NH2- and NH-covered beta-phase Si3N4(0001) (6.0 and 6.0 per nm², respectively), surface N atom (bonded to H and Si, and to Ta of the adsorbate; donating an H bond to N; 0.1 Å above the adsorbate-free surface's top heavy atom) beside the adsorbed product of the step N-H* + Ta(NMe2)5 → N-Ta(NMe2)4* + HNMe2, at a coverage of 0.67/nm² by r2SCAN+rVV10 (remark: the product may have lower forms) -> r(N-H) 1.03 angstrom, r(N-Si) 1.75 angstrom, N–Ta bond length to the adsorbate 1.99 angstrom, H···N hydrogen-bond length (as donor) 2.07 angstrom